Formula, Symmetry, System, Theory, Remark, Result, measured
cubic Na₄Br₃F, "Pm3̄m, #221", -, PET-MAD-S 1.6 (machine-learned potential), -, K0 25 GPa, -
tetragonal AlMoN₂, "I4₁/amd, #141", -, GGA-PBEsol, -, D(E) averaged from about 0.2 eV below to about 0.2 eV above EF 0.338 states/eV per atom, -
tetragonal Ga₂CoRu, "P4/mmm, #123", -, LDA, -, D(E) averaged from about 0.2 eV below to about 0.2 eV above EF 0.575 states/eV per atom; average vF 3.925 10⁵ m/s, -
B20 NiSi, -, -3% equibiaxial strain in (001), SCAN+rVV10, -, D(E) averaged from about 0.2 eV below to about 0.2 eV above EF 0.258 states/eV per atom; strain-induced change in total energy 11.85 meV/atom; average of the two in-plane principal stresses (tension taken as positive) -5.543 GPa, -
orthorhombic GeGa₂O₄, "Ama2, #40", -, HSE12, -, calculated band-gap energy 5.1 eV, -
tetragonal CoTi₂, "I4/mmm, #139", external pressure of 8 GPa, rev-vdW-DF2, -, magnetization M 0.0 μB per atom, -
hexagonal Ga₃Ir₂Ti₃, "P6̄2m, #189", at the lattice parameters of Ti₃Co₂Ga₃, HSE, -, calculated band-gap energy 0.0 eV, -
rhombohedral Ga₃In₄N₇, "R3m, #160", -, r²SCAN, -, E_form -0.2 eV/atom, -
tetragonal Sn₇Pd₅, "I4mm, #107", -1.5% [100] uniaxial strain, HSE, -, calculated band-gap energy 0.0 eV, -
rhombohedral Sc₃LaO₆, "R3, #146", -, GGA-PBEsol, -, K0 159 GPa, -
TiSn2Se6, C2/m, -, rVV10, without LO-TO splitting, highest optical phonon frequency at Γ 243 1/cm, -
trigonal GeBi₄Te₇, "P3̄m1, #164", -0.8% [112̄0] uniaxial strain, MS-PBEl, -, calculated minimum direct band gap 0.584 eV, unstrained GeBi4Te7 (P-3m1): band gap = 0.22 eV (0 K)